{"compound": "Mg_i in a-Si:H ([H] = 10 at.%)", "system": "in charge state +2, EF = (E_VBM + E_CBM)/2, averaged over the most favourable site per cell", "method": "PBEsol on r²SCAN geometries", "remark": "not checked against measurements; a learned potential made the glass; the glass settled further in some cells", "dissolution energy relative to bulk Mg [eV]": 0.30, "solution energy relative to a free magnesium atom [eV]": -1.42}
{"compound": "[Ni(C2H6NO)(H2O)4]⁺ in aqueous solution", "system": "octahedral, triplet, ligand bound by 1 alcohol O and 1 amine N; ligand, in any protonation state: ethanolamine", "method": "B3LYP-D4/C-PCM with no outer waters", "O–H bond length for the most positively charged H [Å]": 0.971, "ZPVE [kJ/mol]": 488.0, "number of atoms coordinated to Ni": 6}
{"compound": "gaseous Nb(OH)3", "system": "name: trihydroxoniobium", "method": "ωB97M-V//ωB97X-D3(BJ)", "remark": "a ground state's spin is unsure", "electronic energy difference (triplet minus singlet) [eV]": 0.15}
{"compound": "hydrogen interstitial in low-density a-InGaZnO4 with a density of 5.53 g cm⁻³", "system": "168-atom cell, configuration 5", "method": "HISS + transition-state theory with r²SCAN prefactors", "remark": "a learned potential made the glass; the activation energy is too high, to judge by measurements", "log10 of the defect diffusivity in cm²/s, charge +1, 100 °C": -24.0, "log10 of the defect diffusivity in cm²/s, charge +1, 200 °C": -19.1, "log10 of the defect diffusivity in cm²/s, charge +1, 300 °C": -15.9, "log10 of the defect diffusivity in cm²/s, charge +1, 400 °C": -13.7}
{"compound": "glassy Ga2O3", "system": "O atom (neighbours Ga at 1.88 Å (which has 5 O), Ga at 1.89 Å (5 O), Ga at 1.91 Å (5 O)), pristine, quenched model 4, 1 eV broadening, energies calibrated against the measured ZnO peak", "method": "r²SCAN with a full core hole", "remark": "not checked against measurements; a learned potential made the glass", "O K-edge σ_abs at peak 1 of 2 [Mb]": 1.20, "O K-edge XANES peak height (absolute cross section, 2nd of 2 peaks) [Mb]": 1.08}
{"compound": "an isolated pair of neutral In and Pt atoms", "system": "lowest electronic state found, classical scattering by the repulsive part of the potential, by centre-of-mass energy", "method": "scalar-relativistic ωB97M-V", "remark": "not checked against measurements", "transport cross section at 100 eV [Å²]": 5.64, "transport cross section at 300 eV [Å²]": 3.71, "transport cross section at 1000 eV [Å²]": 2.14, "transport cross section at 3000 eV [Å²]": 1.21}
{"compound": "4H-silicon carbide", "space_group": "P63mc", "system": "As on the Si site paired with N on the C site (As_Si–N_C), 4H polytype, charge state 0, point group Cs", "method": "RPBE at r²SCAN's lattice", "mean separation of the defect's nitrogen atom from 3 neighbouring silicon atoms [Å]": 1.764}
{"compound": "a shorted capacitor of tetragonal (P4mm) BaTiO3 (001) between Ir-ended IrAl(001) electrodes", "system": "17 cation planes thick, ending in BaO, CsCl-type IrAl strained to fit the film, abrupt single-domain model", "method": "spin-polarized r²SCAN+rVV10 on geometries relaxed without spin", "remark": "the same calculation in r2SCAN+rVV10 missed its lab check; the electrode is strained by up to 6.2%; carriers spilled into the film in r2SCAN+rVV10, so barriers and fields reflect a pinned band edge, not the interface; includes any change in the interface's bonding", "n-type SBH difference between polarization states (away from minus toward the electrode) [eV]": -0.99}
{"compound": "a 3-atom Ir cluster on β-Si3N4(0001) with 6.0 Si-H and 6.0 NH per nm²", "system": "lowest form found, including any reaction with the surface", "method": "r²SCAN+rVV10", "remark": "it reacts with the surface, and a lower structure may well be missing", "smallest Ir-Ir separation within the cluster [Å]": 2.59, "d_min(H_surf) [Å]": 1.61, "total Bader charge of the cluster [e]": -1.36, "cluster net spin magnetic moment from Hirshfeld analysis [Bohr magnetons]": 2.7, "adhesion energy relative to the free cluster frozen in its supported geometry (positive = bound) [eV]": 9.40}
{"compound": "amorphous HfO2 with 6.7 OH per nm²", "system": "inhibitor layer of 1,3-dimethylimidazol-2-ylidene (bound by IMe + H* → C5H9N2*), 1.19 nm² cell", "method": "HSE06-D3(BJ)//r²SCAN+rVV10", "remark": "r2SCAN+rVV10 missed its lab check on layers' densities and losses; one more molecule would fit; one patch of a glass that a learned potential made", "saturation coverage θ_sat (filled until no sites remain or further molecules gain over 0.5 eV less than the first) [molecules per nm²]": 0.8}
{"compound": "amorphous In-Zn oxide (In:Zn = 1:2)", "system": "In atom (neighbours O at 2.07, 2.08, 2.11, 2.16 and 2.16 Å; nearest metal Zn at 3.03 Å; 4.54 Å from the defect) at interstitial H (charge 0; as H on metal; nearest metals Zn at 1.7 Å, Zn at 1.8 Å, Zn at 2.9 Å, In at 3.1 Å and Zn at 3.2 Å)", "method": "r²SCAN", "remark": "a learned potential made the glass; this method's Ga and In couplings were 30 to 70% too small in two measured radicals; the isotropic part lacks core polarization; this form is never the stable one in HSE06", "isotropic hyperfine constant A_iso of ¹¹⁵In [MHz]": -45.1, "¹¹⁵In A-tensor principal value (smallest by absolute value) [MHz]": -42.6, "intermediate-magnitude principal value of the ¹¹⁵In hyperfine tensor [MHz]": -45.0, "¹¹⁵In A-tensor principal value (largest by absolute value) [MHz]": -47.7}
{"compound": "electron-attachment-induced cleavage of vapor-phase LaH2(NH2) into neutral LaH(NH2) and the atomic hydrogen anion", "method": "ωB97M-V//ωB97X-D3(BJ)", "remark": "not checked against measurements", "reaction threshold energy from thermochemistry at 0 K [eV]": 2.28}
{"compound": "amorphous In-Ga-Zn oxide (In:Ga:Zn = 2:2:1)", "system": "Zn atom (bonded to 4 O; 3.87 Å from the defect) at interstitial H (charge +1; as a hydroxyl; nearest metals Ga at 2.3 Å, Ga at 2.5 Å, Ga at 2.6 Å, In at 2.7 Å and In at 3.5 Å)", "method": "HSE06 on r²SCAN geometries", "remark": "such values missed their lab check; a learned potential made the glass; includes a lasting rearrangement of the glass", "⁶⁷Zn quadrupole coupling C_Q (eQV_zz/h) [MHz]": 27.2}
{"compound": "gas-phase ion-pair formation e⁻ + AuMe(CNMe) → AuMe⁺ + CNMe⁻ (as loosely held pieces) + e⁻", "system": "CNMe: methyl isocyanide", "method": "ωB97M-V//ωB97X-D3(BJ)", "remark": "not checked against measurements", "reaction threshold energy from thermochemistry at 0 K [eV]": 11.24}
{"compound": "Nb3B4", "space_group": "Immm", "method": "RPBE//rev-vdW-DF2", "remark": "not checked against measurements", "temperature-dependent free energy of formation evaluated at 200 °C in the harmonic approximation [eV per atom]": -0.777, "temperature-dependent free energy of formation evaluated at 300 °C in the harmonic approximation [eV per atom]": -0.773, "temperature-dependent free energy of formation evaluated at 400 °C in the harmonic approximation [eV per atom]": -0.769}
{"compound": "reaction Ti(CH3)(Cp)* → Ti(CH3)* + (Cp)* on Si-terminated TiSi(210) (axes b < c < a)", "method": "harmonic transition-state theory on r²SCAN+rVV10//rev-vdW-DF2", "remark": "the same calculation in rev-vdW-DF2 missed its lab check on barriers; the saddle has no imaginary mode on a rigid slab; DFT didn't follow the whole path", "log10 kf(200 °C) in s⁻¹": -6.6, "log10 kf(300 °C) in s⁻¹": -3.2, "log10 kf(400 °C) in s⁻¹": -0.8, "log10 kb (s⁻¹ per site, unit coverages) at 300 °C": 10.2}
{"compound": "the aqueous cleavage of the Si-O bond of Si(OSiH3)2(CH3)-OSiH3 (a cluster model of a low-k organosilicate) by HF2⁻", "system": "3 further explicit waters, etchant at 1 mol/L, associative path", "method": "PBE0-D3(BJ)/SMD//B3LYP-D4", "remark": "this method missed its lab check", "Gibbs free energy of the reactant complex relative to the separated reactants at 25 °C [kJ/mol]": 31.7, "first transition-state free energy referenced to the reactants at infinite separation (silicon–fluorine bond formation, 25 °C) [kJ/mol]": 72.1, "G_rel of the intermediate (adduct, 25 °C, separated reactants as reference) [kJ/mol]": 62.2, "free-energy change from the separated reactants to the second transition state (Si–O bond scission accompanied by hydrogen transfer) at 25 °C [kJ/mol]": 71.2, "Gibbs free energy change from the separated reactants to the product complex at 25 °C [kJ/mol]": 38.7}
{"compound": "Al (aluminum)", "space_group": "Fm-3m", "system": "suspended 1.27 nm diameter [111]-oriented nanowire, periodic cell containing 55 atoms", "method": "RPBE on rescaled r²SCAN geometries", "remark": "this method missed its lab check on elements' work functions", "work function [eV]": 4.10}
{"compound": "wurtzite BeO, 180° domain wall, (31-40) wall plane", "system": "array of kinks spaced 3.5 cells apart on an IDB*, wall moves as the kinks move, -2% equibiaxial strain in the (0001) plane", "method": "r²SCAN+rVV10", "mean bond distance around Be atoms in the domain interior [Å]": 1.624, "average length of the bonds formed by Be at the domain boundary [Å]": 1.617, "avg. Be bond length, DW migration TS [Å]": 1.615}
{"compound": "the gas-phase reaction Y(NiPr2)3 → YH(NiPr2)2 + iPrN=CMe2", "method": "ωB97M(2)//PBE0-D3(BJ)", "remark": "not checked against measurements", "enthalpy change of the reaction at 298 K [kJ/mol]": 180.5}
{"compound": "gas-phase reaction PH2(tBu) + NH3 → PH(tBu)(NH2) + H2", "method": "ωB97M-V//PBE0-D3(BJ)", "remark": "not checked against measurements", "enthalpy change of the reaction at 298 K [kJ/mol]": 18.6, "reaction Gibbs free energy at 298 K and 1 bar [kJ/mol]": 27, "reaction Gibbs free energy at 500 K and 1 bar [kJ/mol]": 33, "reaction Gibbs free energy at 700 K and 1 bar [kJ/mol]": 37}
{"compound": "adsorbed ruthenium cluster of 6 atoms on the clean W-terminated WC(0001) surface", "system": "most favorable adsorption geometry found, cluster unreacted with the surface", "method": "PBEsol", "remark": "the same calculation in r2SCAN+rVV10 missed its lab check", "energy gain per atom on clustering of isolated adatoms (positive if clustering is favourable) [eV]": 0.47, "reaction energy for cluster(N) → cluster(N−1) + isolated adatom, all adsorbed [eV]": 1.08, "energy per atom relative to the bulk metal [eV]": 0.27, "binding energy per atom relative to free atoms (positive = bound) [eV]": 7.50, "energy cost of dividing into two surface-bound clusters with 3 and 3 atoms [eV]": 1.50}
{"compound": "gas-phase dissociation c-C4H2F4 → C4H2F3 (SMILES F[C]1C=CC1(F)F) + F", "system": "parent molecule: 3,3,4,4-tetrafluorocyclobutene", "method": "PBE0-D3(BJ)//ωB97X-D3(BJ)", "remark": "not checked against measurements", "bond dissociation energy at 0 K [eV]": 4.70}
{"compound": "amorphous ternary oxide containing gallium and zinc in a mole ratio of 1 to 5", "system": "O atom (bonded to 1 Ga and 2 Zn at 1.79 to 1.96 Å), pristine, quenched model 2", "method": "LAK on r²SCAN geometries", "remark": "such values missed their lab check; a learned potential made the glass", "C_Q (e²qQ/h) of ¹⁷O [MHz]": -4.30}